Relaxed structures from a DFT study of interstitial O at the As core of the 30° Shockley partial in GaAs (F-43m)

They can include metastable forms and reference structures, such as a clean host or a free molecule. Learned potentials proposed many of the starting structures, and made any amorphous part.

The defect in the dipole's cell (As288Ga288O), relaxed in r2SCAN:
577
Lattice="21.4436 -19.6645 0.9696 20.3312 19.6645 -0.8532 0 0 16.0337" pbc="T T T"
As 12.492 9.407 -0.365
Ga 28.723 10.225 -0.286
As 17.194 6.133 -0.187
As 24.151 6.123 -0.153
Ga 19.517 6.942 -0.153
Ga 26.457 6.937 -0.206
As 19.489 9.395 -0.166
As 26.427 9.389 -0.21
Ga 14.828 10.216 -0.236
Ga 21.806 10.208 -0.159
As 14.855 12.676 -0.208
Ga 24.118 13.48 -0.151
As 21.914 2.851 -0.071
Ga 17.257 3.682 -0.123
Ga 24.219 3.671 -0.098
As 21.808 12.663 -0.124
Ga 17.188 13.488 -0.134
As 24.143 15.935 -0.076
Ga 22.027 0.399 0.048
As 17.253 15.943 -0.049
Ga 19.584 16.777 -0.022
Ga 15.212 0.407 0.07
As 17.562 -3.688 0.22
Ga 26.861 -2.856 0.236
As 12.962 -0.443 0.177
Ga 12.984 -2.91 0.3
As 31.643 -3.585 0.393
Ga 10.73 -6.301 0.475
Ga 31.623 -6.066 0.492
As 10.756 -3.89 0.484
As 8.393 -7.005 0.597
Ga 6.107 -2.895 0.722
O 10.576 2.539 0.658
Ga 34 -2.807 0.859
As 6.153 -0.42 0.861
Ga 3.911 0.443 0.964
As 41.226 -0.424 1.095
Ga 38.936 0.41 1.157
As 4.217 2.887 1.191
Ga 6.576 3.697 1.228
As 34.162 -0.366 1.276
As 6.625 6.151 1.35
Ga 34.487 3.746 1.503
As 34.525 6.188 1.535
Ga 8.967 6.929 1.544
Ga 11.327 10.253 1.614
As 32.188 2.994 1.673
As 13.688 6.131 1.713
Ga 29.908 6.995 1.671
As 29.891 9.435 1.694
As 9.608 -0.605 1.792
Ga 13.835 3.68 1.817
Ga 27.679 3.678 1.848
As 27.621 6.134 1.789
Ga 16.018 6.949 1.801
As 16.002 9.404 1.782
As 22.962 9.389 1.841
Ga 18.328 10.214 1.836
Ga 25.272 10.202 1.803
As 25.265 12.654 1.834
As 18.431 2.855 1.91
As 25.382 2.856 1.909
Ga 20.744 3.67 1.919
As 20.68 6.123 1.86
Ga 22.993 6.936 1.852
As 18.341 12.67 1.872
Ga 20.662 13.488 1.891
As 23.22 -0.419 2.05
As 30.043 -0.408 1.953
Ga 25.521 0.403 2.009
As 20.713 15.944 1.974
Ga 23.029 16.776 1.956
As 16.285 -0.421 2.127
Ga 18.581 0.407 2.077
As 11.611 2.641 2.081
As 18.727 -16.79 2.205
Ga 21.037 -15.958 2.169
As 21.103 -13.503 2.246
As 21.044 -3.686 2.194
Ga 16.41 -2.875 2.228
Ga 23.356 -2.87 2.193
Ga 11.857 0.232 2.239
Ga 16.496 -12.672 2.31
Ga 23.422 -12.683 2.252
As 16.502 -10.222 2.336
As 23.447 -10.227 2.284
Ga 18.81 -9.407 2.29
Ga 25.771 -9.411 2.325
As 18.789 -6.955 2.277
As 25.766 -6.955 2.303
Ga 21.1 -6.138 2.258
As 14.117 -3.711 2.319
As 28.052 -3.677 2.283
Ga 30.373 -2.821 2.319
Ga 14.158 -6.163 2.357
Ga 28.091 -6.132 2.374
Ga 9.561 -2.996 2.416
Ga 32.17 0.654 2.374
As 30.447 -10.258 2.478
Ga 11.876 -9.442 2.468
As 11.862 -6.999 2.5
As 32.793 -6.935 2.532
Ga 7.237 -6.199 2.617
As 7.258 -3.754 2.672
Ga 7.511 0.418 2.749
Ga 35.135 -6.15 2.754
As 35.191 -3.693 2.84
Ga 37.547 -2.89 2.934
As 2.836 -0.423 2.971
Ga 0.551 0.42 3.031
As 37.79 -0.437 3.143
Ga 35.507 0.366 3.241
As 7.802 2.838 3.225
As 35.614 2.855 3.457
As 10.16 6.08 3.589
Ga 33.377 6.988 3.559
As 12.495 9.403 3.645
Ga 10.142 3.605 3.734
Ga 31.082 3.846 3.687
As 31.049 6.261 3.678
Ga 12.495 6.928 3.697
Ga 28.736 10.22 3.719
As 28.84 2.861 3.84
As 17.191 6.123 3.824
Ga 26.464 6.947 3.799
As 19.491 9.394 3.843
As 26.431 9.398 3.797
Ga 14.827 10.22 3.774
Ga 21.809 10.211 3.849
As 14.847 12.683 3.803
As 14.961 2.841 3.879
As 21.918 2.853 3.933
Ga 17.279 3.669 3.912
Ga 24.22 3.671 3.907
As 24.159 6.124 3.853
Ga 19.513 6.939 3.857
As 21.819 12.667 3.883
Ga 17.18 13.488 3.879
Ga 24.133 13.488 3.856
As 24.185 15.948 3.928
Ga 22.064 0.403 4.045
Ga 28.913 0.38 3.978
As 17.235 15.944 3.971
Ga 19.563 16.775 3.992
As 19.771 -0.419 4.071
As 26.628 -0.421 4.057
Ga 15.091 0.391 4.12
As 22.181 -16.782 4.166
Ga 17.575 -15.965 4.227
Ga 24.509 -15.951 4.172
As 17.581 -3.695 4.227
As 24.531 -3.69 4.22
Ga 19.881 -2.87 4.19
As 17.637 -13.506 4.296
As 24.579 -13.496 4.259
Ga 19.946 -12.684 4.259
Ga 26.91 -12.681 4.32
As 19.963 -10.227 4.291
As 26.947 -10.22 4.342
Ga 22.279 -9.41 4.285
As 15.328 -6.969 4.347
As 22.264 -6.955 4.27
Ga 17.631 -6.146 4.285
Ga 24.584 -6.143 4.292
Ga 26.848 -2.864 4.251
As 12.806 -0.537 4.323
As 13.048 -10.242 4.439
Ga 15.349 -9.416 4.352
As 29.297 -6.93 4.404
As 31.659 -3.583 4.397
Ga 12.968 -2.965 4.356
Ga 29.281 -9.403 4.452
Ga 10.67 -6.149 4.494
Ga 31.628 -6.065 4.497
As 10.64 -3.672 4.509
As 8.383 -6.997 4.606
Ga 6.175 -2.899 4.721
As 6.423 -0.434 4.815
Ga 34.04 -2.845 4.851
Ga 4.094 0.418 4.932
Ga 32.256 0.649 4.858
As 41.153 -0.425 5.123
Ga 38.865 0.414 5.198
As 4.249 2.876 5.187
Ga 6.598 3.681 5.23
As 34.379 -0.432 5.272
As 6.643 6.143 5.351
Ga 34.507 3.752 5.481
As 34.532 6.192 5.543
As 32.225 2.974 5.636
Ga 8.98 6.942 5.551
Ga 11.327 10.258 5.62
As 13.68 6.113 5.733
Ga 29.902 7.003 5.709
As 29.888 9.439 5.715
As 11.407 2.773 5.769
Ga 13.741 3.651 5.835
Ga 27.67 3.682 5.827
As 27.616 6.138 5.798
Ga 16.013 6.936 5.812
As 15.998 9.394 5.788
As 22.961 9.387 5.849
Ga 18.326 10.208 5.843
Ga 25.27 10.197 5.813
As 25.258 12.647 5.849
As 30.244 -0.35 5.947
As 18.457 2.853 5.93
As 25.375 2.856 5.919
Ga 20.762 3.672 5.933
As 20.684 6.123 5.868
Ga 22.995 6.935 5.857
As 18.344 12.664 5.876
Ga 20.664 13.486 5.894
Ga 23.035 16.781 5.948
Ga 25.484 0.403 6.048
As 20.719 15.942 5.971
As 16.326 -0.432 6.091
As 23.195 -0.422 6.078
Ga 18.612 0.404 6.057
As 18.712 -16.788 6.216
Ga 21.027 -15.955 6.179
As 21.041 -3.687 6.209
Ga 16.423 -2.885 6.227
Ga 23.351 -2.871 6.205
As 21.097 -13.5 6.255
Ga 16.501 -12.668 6.316
Ga 23.416 -12.674 6.262
As 16.502 -10.219 6.35
As 23.447 -10.219 6.292
Ga 18.809 -9.406 6.302
Ga 25.773 -9.402 6.334
As 18.787 -6.954 6.292
As 25.773 -6.944 6.31
Ga 21.098 -6.139 6.27
As 14.143 -3.751 6.333
As 28.075 -3.656 6.286
Ga 30.401 -2.783 6.316
Ga 11.635 0.366 6.324
Ga 11.875 -9.448 6.445
As 11.866 -7.008 6.444
Ga 14.171 -6.193 6.369
Ga 28.102 -6.117 6.379
As 30.448 -10.25 6.484
As 32.79 -6.931 6.542
Ga 7.229 -6.214 6.635
Ga 9.53 -3.015 6.635
As 7.228 -3.773 6.716
Ga 35.13 -6.146 6.774
As 35.175 -3.688 6.876
As 2.872 -0.416 6.907
Ga 7.355 0.438 6.945
Ga 37.526 -2.878 6.955
Ga 0.581 0.421 6.985
As 37.705 -0.419 7.198
As 9.517 -0.621 7.273
Ga 35.41 0.443 7.331
As 7.757 2.86 7.264
As 35.595 2.901 7.476
Ga 10.146 3.605 7.648
As 10.151 6.086 7.595
Ga 33.37 6.992 7.567
Ga 31.085 3.727 7.674
As 31.068 6.18 7.677
Ga 12.485 6.936 7.704
As 12.493 9.409 7.652
Ga 28.723 10.223 7.731
As 28.813 2.885 7.838
As 17.198 6.132 7.833
Ga 26.458 6.936 7.811
As 26.427 9.388 7.807
Ga 14.829 10.216 7.781
As 14.856 12.676 7.808
Ga 29.001 0.441 7.911
As 14.961 2.847 7.864
Ga 17.272 3.681 7.905
Ga 24.224 3.671 7.921
As 24.152 6.122 7.864
Ga 19.519 6.942 7.865
As 19.49 9.395 7.852
Ga 21.806 10.208 7.858
As 21.806 12.662 7.893
Ga 17.188 13.488 7.882
Ga 24.116 13.478 7.866
As 24.139 15.932 7.939
As 26.701 -0.408 8.033
As 21.921 2.851 7.95
As 17.252 15.943 7.967
Ga 19.582 16.777 7.993
As 19.735 -0.419 8.097
Ga 15.223 0.408 8.09
Ga 22.034 0.399 8.069
As 22.188 -16.783 8.161
Ga 17.571 -15.959 8.24
Ga 24.516 -15.952 8.165
As 17.569 -3.691 8.245
As 24.541 -3.681 8.226
Ga 19.872 -2.87 8.204
As 12.979 -0.465 8.205
As 17.635 -13.502 8.307
As 24.582 -13.497 8.256
Ga 19.944 -12.681 8.269
Ga 26.915 -12.688 8.318
As 19.966 -10.226 8.299
As 26.947 -10.224 8.347
Ga 22.281 -9.406 8.294
As 22.271 -6.952 8.278
Ga 17.622 -6.145 8.299
Ga 24.59 -6.135 8.297
Ga 12.993 -2.927 8.33
Ga 26.861 -2.855 8.251
Ga 15.34 -9.423 8.37
As 15.32 -6.975 8.374
As 29.292 -6.929 8.412
As 31.643 -3.583 8.408
As 13.028 -10.223 8.45
Ga 29.278 -9.4 8.458
Ga 10.732 -6.308 8.494
Ga 31.622 -6.064 8.507
As 10.76 -3.899 8.507
As 8.393 -7.008 8.615
Ga 6.102 -2.9 8.736
Ga 34 -2.806 8.875
As 6.14 -0.425 8.871
Ga 3.901 0.445 8.975
As 41.224 -0.424 9.109
Ga 38.934 0.41 9.172
As 4.209 2.889 9.202
As 34.163 -0.365 9.293
Ga 6.569 3.694 9.254
As 6.629 6.152 9.367
Ga 34.487 3.746 9.52
As 34.525 6.188 9.552
Ga 8.972 6.944 9.556
Ga 11.325 10.26 9.627
As 11.429 2.801 9.677
As 32.188 2.995 9.69
As 13.688 6.131 9.732
Ga 29.908 6.996 9.688
As 29.891 9.435 9.712
As 9.581 -0.622 9.797
Ga 13.742 3.675 9.816
As 27.622 6.135 9.807
Ga 16.017 6.946 9.82
As 16.001 9.402 9.799
Ga 25.272 10.202 9.82
As 18.44 2.856 9.933
As 25.385 2.856 9.929
Ga 20.751 3.671 9.939
Ga 27.682 3.679 9.867
As 20.682 6.123 9.878
Ga 22.994 6.937 9.869
As 22.962 9.389 9.858
Ga 18.327 10.213 9.853
As 18.34 12.669 9.889
As 25.264 12.653 9.851
Ga 20.66 13.487 9.908
As 30.043 -0.407 9.97
Ga 25.524 0.404 10.028
As 20.71 15.943 9.99
Ga 23.025 16.774 9.971
As 23.224 -0.42 10.07
Ga 11.766 0.392 10.131
Ga 18.58 0.407 10.097
As 18.72 -16.79 10.216
Ga 21.027 -15.956 10.176
As 21.048 -3.687 10.215
Ga 16.412 -2.87 10.247
Ga 23.359 -2.87 10.211
As 16.283 -0.417 10.151
As 21.1 -13.501 10.26
Ga 16.497 -12.675 10.329
Ga 23.418 -12.679 10.265
As 23.445 -10.223 10.298
Ga 18.811 -9.408 10.309
Ga 25.768 -9.405 10.337
As 18.792 -6.956 10.298
As 25.765 -6.95 10.317
Ga 21.103 -6.139 10.276
As 28.051 -3.673 10.299
Ga 30.373 -2.819 10.335
As 16.504 -10.226 10.359
Ga 14.157 -6.16 10.383
Ga 28.09 -6.127 10.388
As 14.119 -3.705 10.35
Ga 9.557 -3.01 10.437
Ga 32.171 0.655 10.392
As 30.444 -10.247 10.489
Ga 11.876 -9.442 10.487
As 11.862 -6.998 10.521
As 32.793 -6.93 10.547
Ga 7.235 -6.201 10.633
As 7.251 -3.757 10.687
Ga 35.136 -6.148 10.77
Ga 7.486 0.42 10.759
As 35.191 -3.691 10.857
Ga 37.548 -2.89 10.951
As 2.831 -0.426 10.983
Ga 0.546 0.419 11.045
As 37.791 -0.437 11.16
As 7.774 2.84 11.243
Ga 35.508 0.366 11.258
As 35.615 2.855 11.474
Ga 10.155 3.6 11.559
As 10.152 6.085 11.588
Ga 33.378 6.988 11.578
Ga 31.084 3.847 11.706
As 31.05 6.261 11.696
Ga 12.484 6.938 11.703
As 12.492 9.411 11.659
Ga 28.737 10.225 11.736
As 17.191 6.126 11.84
Ga 26.466 6.949 11.816
As 26.433 9.4 11.814
Ga 14.826 10.222 11.789
As 14.847 12.684 11.82
As 14.93 2.854 11.862
As 28.842 2.861 11.859
Ga 17.255 3.672 11.912
Ga 24.222 3.672 11.926
As 24.16 6.125 11.871
Ga 19.513 6.939 11.874
As 19.491 9.394 11.859
Ga 21.808 10.211 11.866
As 21.818 12.667 11.9
Ga 17.18 13.489 11.896
Ga 24.131 13.488 11.873
As 24.181 15.947 11.944
Ga 28.915 0.381 11.997
As 21.921 2.854 11.953
As 17.235 15.944 11.988
Ga 19.564 16.775 12.009
As 19.77 -0.418 12.09
As 26.63 -0.42 12.076
Ga 15.05 0.409 12.119
Ga 22.064 0.403 12.064
As 22.16 -16.782 12.171
Ga 17.576 -15.967 12.244
Ga 24.477 -15.946 12.168
As 17.58 -3.692 12.246
As 24.532 -3.69 12.238
Ga 19.881 -2.87 12.209
As 17.638 -13.509 12.314
As 24.574 -13.492 12.269
Ga 19.947 -12.685 12.276
Ga 26.903 -12.668 12.324
As 19.965 -10.228 12.308
Ga 22.28 -9.41 12.302
As 22.266 -6.956 12.289
Ga 17.632 -6.143 12.303
Ga 24.586 -6.142 12.309
Ga 12.94 -2.87 12.338
Ga 26.85 -2.864 12.27
As 12.724 -0.419 12.268
As 26.943 -10.21 12.353
Ga 15.349 -9.414 12.372
As 15.329 -6.966 12.369
As 29.295 -6.923 12.418
As 31.66 -3.581 12.414
As 13.049 -10.241 12.458
Ga 29.277 -9.392 12.462
Ga 10.672 -6.137 12.512
Ga 31.629 -6.063 12.513
As 10.638 -3.656 12.53
As 8.385 -6.99 12.623
Ga 6.168 -2.902 12.737
As 6.416 -0.439 12.83
Ga 34.041 -2.844 12.868
Ga 4.087 0.415 12.944
Ga 32.257 0.65 12.875
As 41.155 -0.425 13.142
Ga 38.867 0.413 13.217
As 4.193 2.877 13.177
Ga 6.51 3.698 13.203
As 34.381 -0.432 13.289
As 6.629 6.156 13.351
Ga 34.51 3.751 13.5
Ga 8.971 6.955 13.546
As 11.367 2.815 13.618
As 34.534 6.192 13.56
Ga 11.325 10.259 13.635
As 32.228 2.974 13.654
As 13.676 6.124 13.737
Ga 29.903 7.006 13.726
As 29.889 9.443 13.732
Ga 13.702 3.666 13.808
Ga 27.671 3.684 13.844
As 27.617 6.139 13.815
Ga 16.011 6.94 13.826
As 15.998 9.398 13.804
Ga 25.271 10.199 13.83
As 18.441 2.856 13.934
As 25.376 2.856 13.937
Ga 20.752 3.671 13.945
As 20.682 6.124 13.884
Ga 22.995 6.936 13.874
As 22.961 9.388 13.866
Ga 18.326 10.209 13.86
As 25.26 12.65 13.866
As 18.344 12.665 13.893
Ga 20.665 13.487 13.912
As 30.245 -0.351 13.965
As 20.72 15.943 13.989
Ga 23.036 16.782 13.967
As 16.302 -0.421 14.091
As 23.195 -0.422 14.095
Ga 18.593 0.407 14.066
Ga 25.484 0.403 14.065
As 18.712 -16.789 14.235
Ga 21.026 -15.956 14.197
As 21.041 -3.687 14.227
Ga 16.411 -2.873 14.237
Ga 23.352 -2.872 14.223
As 21.098 -13.501 14.272
Ga 16.503 -12.669 14.334
Ga 23.416 -12.675 14.277
As 23.448 -10.22 14.309
Ga 18.811 -9.406 14.319
As 18.789 -6.954 14.309
As 25.774 -6.944 14.328
Ga 21.099 -6.14 14.288
As 14.12 -3.708 14.318
As 28.076 -3.657 14.305
Ga 30.402 -2.783 14.334
Ga 11.595 0.447 14.343
As 16.504 -10.22 14.367
Ga 25.773 -9.401 14.351
Ga 14.161 -6.161 14.372
Ga 28.103 -6.118 14.398
As 30.442 -10.241 14.489
Ga 11.876 -9.443 14.461
As 11.865 -7.002 14.46
As 32.789 -6.93 14.559
Ga 7.23 -6.208 14.652
As 7.229 -3.767 14.732
Ga 9.524 -2.987 14.653
Ga 35.13 -6.146 14.791
As 35.176 -3.688 14.893
As 2.877 -0.415 14.928
Ga 37.527 -2.878 14.973
Ga 0.585 0.42 15.005
Ga 7.35 0.442 14.955
As 37.707 -0.419 15.216
As 7.638 2.879 15.196
As 9.52 -0.596 15.302
Ga 35.412 0.443 15.349
Ga 9.973 3.676 15.378
As 35.598 2.9 15.496
As 10.135 6.116 15.592
Ga 33.371 6.993 15.583
Ga 31.085 3.728 15.69
As 31.069 6.18 15.693
Ga 12.484 6.933 15.709
As 14.941 2.847 15.848
Ga 29.001 0.441 15.928
As 28.813 2.885 15.855
As 19.726 -0.417 16.105
As 26.701 -0.409 16.05
As 22.186 -16.784 16.182
Ga 24.513 -15.954 16.186
As 24.542 -3.683 16.244
Ga 19.866 -2.868 16.217
Ga 17.576 -15.96 16.261
As 17.637 -13.503 16.325
As 24.581 -13.498 16.274
Ga 19.947 -12.683 16.288
Ga 26.913 -12.688 16.328
As 19.968 -10.227 16.317
Ga 22.283 -9.408 16.312
As 22.272 -6.953 16.296
Ga 17.62 -6.141 16.311
Ga 24.591 -6.137 16.317
As 26.947 -10.225 16.365
Ga 15.337 -9.415 16.379
As 15.314 -6.964 16.375
As 29.293 -6.934 16.431
As 13.028 -10.222 16.465
Ga 29.281 -9.408 16.477
